According to DFT-PBEsol, Ge substituting for Al in AlCu [P-6m2] (1 in 18) has a mean density of states in a window of roughly ±0.4 eV centred on E_F of 0.253 states/eV per atom. According to DFT-r2SCAN, substitutional tin on the antimony site (SnSb) in CaZn2Sb2 [P-3m1] (1 in 12) has a mean density of states in a window of roughly ±0.4 eV centred on E_F of 0.110 states/eV per atom. At the DFT-PBE level, Ti3NiSi4 [Pm] shows a mean density of states in a window of roughly ±0.4 eV centred on E_F of 0.516 states/eV per atom. At the DFT-PBEsol level, a neutral carbon vacancy (VC) in TiHfCN [R3m] (28-atom cell) shows a mean density of states in a window of roughly ±0.4 eV centred on E_F of 0.306 states/eV per atom. According to DFT-r2SCAN, a neutral B interstitial in BaRu2P2 [I4/mmm] (25-atom cell) has a mean density of states in a window of roughly ±0.4 eV centred on E_F of 0.335 states/eV per atom. According to AM05, P substituting for N (next to 3 Hf and 3 Zr) in HfZr2CN2 [P3m1] (1 in 8) has a mean density of states in a window of roughly ±0.4 eV centred on E_F of 0.297 states/eV per atom. According to DFT-PBEsol, a neutral germanium vacancy (VGe) (site 4 of 6) in Ge3C [P3m1] (32-atom cell) (remark: doubtful) has a mean density of states in a window of roughly ±0.4 eV centred on E_F of 0.176 states/eV per atom. At the DFT-PBE level, a freestanding sheet of Hf3NbS8 (remark: doubtful) shows a mean density of states in a window of roughly ±0.4 eV centred on E_F of 0.387 states/eV per atom. According to DFT (LDA), a neutral lead vacancy (VPb) in PbGe [F-43m] (32-atom cell) (remark: doubtful) has a mean density of states in a window of roughly ±0.4 eV centred on E_F of 0.342 states/eV per atom. At the DFT-r2SCAN level, TaWSi4 [Cmmm] shows a mean density of states in a window of roughly ±0.4 eV centred on E_F of 0.234 states/eV per atom. According to DFT-PBE, substitutional bromine on the sulfur site (BrS) (site 2 of 2) in Cd4S3Se [R-3m] (1 in 12) has a mean density of states in a window of roughly ±0.4 eV centred on E_F of 0.059 states/eV per atom. At the DFT-PBEsol level, neutral antisite iron on the manganese sublattice (FeMn) in MnFeNi6 [Fm-3m] (32-atom cell) shows a mean density of states in a window of roughly ±0.4 eV centred on E_F of 0.797 states/eV per atom, a near-E_F spin polarization of -34.69 %, a total magnetization of the cell of 39.49 μB and a highest spin magnetic moment among all atomic sites of 3.110 μB.